wurtzite gallium nitride [P6_3mc], V_N–Be_Ga pair, charge 0, atom: Be with 3 N at 1.70 Å, part of the defect; PBEsol ΔSCF on r²SCAN geometries (remark: such values missed their lab check, which had only other elements); Be 1s binding energy minus that of beryllium substituting for gallium in charge state -1: 0.69 eV
zinc-blende AlAs [F-43m], Be on Al's site next to a vacancy of As, charge 0, atom: Be with 3 As at 2.21 to 2.22 Å, part of the defect; PBEsol ΔSCF on r²SCAN geometries (remark: such values missed their lab check, which had only other elements; one k-point can split like atoms by about 0.3 eV); Be 1s binding energy minus that of beryllium substituting for aluminum in charge state -1: 0.77 eV
wurtzite BeO [P63mc], Li on Be's site next to a vacancy of O, charge +1, atom: Be with 3 O at 1.54 to 1.55 Å, 2.1 Å from the defect; r²SCAN ΔSCF (remark: such values missed their lab check, which had only other elements); Be 1s core-level binding energy shift from the defect-free crystal: 1.35 eV